First-principles data

1. Sn2Hg2SSeTe2 (R3m, no. 160): WC (remark: doubtful: it includes the strain energy of another functional's geometry) formation energy -0.31 eV per atom
2. YSc2In2N5 (C2/m, no. 12): LAK (remark: doubtful: it includes the strain energy of another functional's geometry) formation energy -1.17 eV per atom
3. Lu2Pt2O7 (Fd-3m): PBEsol formation energy -2.11 eV per atom
4. Rb2PbSe2 (Ibam, no. 72): PET-OMAD-S (machine-learned potential) formation energy -0.84 eV per atom
5. InGaAlSe3 (Cm, no. 8): vdW-DF3-opt2 (remark: doubtful: it includes the strain energy of another functional's geometry) formation energy -0.57 eV per atom
6. Ba2ZrSTe2Se (Immm): MS2 (remark: doubtful: it includes the strain energy of another functional's geometry) formation energy -1.80 eV per atom
7. CaSn2Cd3O6 (P4mm, no. 99): HSE06+D3(BJ) (remark: doubtful: it includes the strain energy of another functional's geometry) formation energy -1.20 eV per atom
8. MnNi6Hg (P4/mmm, no. 123): LDA formation energy 0.07 eV per atom